Calculated properties

Ta<sub>5</sub>Cr<sub>2</sub> in R-3m, (0001) in-plane biaxial strain of +1.5%
functional: optPBE-vdW
N(E) within ~0.2 eV of E<sub>F</sub>: 1.118 states/eV per atom
E<sub>strain</sub>: 6.902 meV/atom
average in-plane normal stress (+ tensile, − compressive): 4.403 GPa

Ga5N2P2As in Imm2
functional: r²SCAN
average volume per atom: 16.7 Å3/atom

TiZr<sub>3</sub>Rh<sub>4</sub> in Pmmm
functional: WC
N(E) within ~0.2 eV of E<sub>F</sub>: 0.927 states/eV per atom

InSeBr in P3m1
functional: HSE06+D3
calculated minimum direct energy gap: 2.639 eV

Ba<sub>2</sub>SiGeTe<sub>6</sub> in P-1, ordered P-1 structure with 0% unlike-atom pairs
functional: BEEF-vdW
remark: doubtful: it includes the strain energy of another functional's geometry
energy difference ΔE with respect to the P1 ordered configuration: -0.980 meV/atom

Ti6C3N2 in C2/m, -3% biaxial strain in the (010) plane
functional: GFN1-xTB (tight binding)
average volume per atom: 10.1 Å3/atom

Ga2CrTeO8 in Cmmm, No. 65, (001) biaxial strain, ε = -1.2%
functional: GGA-PBEsol
average volume per atom: 10.1 Å3/atom

Hf<sub>5</sub>TaNbC<sub>3</sub> in P3m1
functional: HSE
remark: doubtful: it includes the strain energy of another functional's geometry
formation enthalpy: -0.50 eV/atom

Li<sub>3</sub>MgW<sub>2</sub>Pd<sub>18</sub> in I4mm
functional: r²SCAN
unit cell dimension a: 5.506 Å
cell parameter along the c axis: 23.29 Å
density ρ: 10.95 g/cm3
mean nearest-neighbour (NN) spacing: 2.707 Å

PbGe<sub>3</sub> in P-4m2, (110) in-plane biaxial strain of -0.5%
functional: r²SCAN
average volume per atom: 26.9 Å3/atom

Co4Ni5Pt in Amm2
functional: CHGNet 0.3.0 (machine-learned potential)
average volume per atom: 11.3 Å3/atom

Ni<sub>6</sub>CuAgIn<sub>4</sub> in I4/mmm
functional: vdW-DF2
N(E) within ~0.4 eV of E<sub>F</sub>: 0.670 states/eV per atom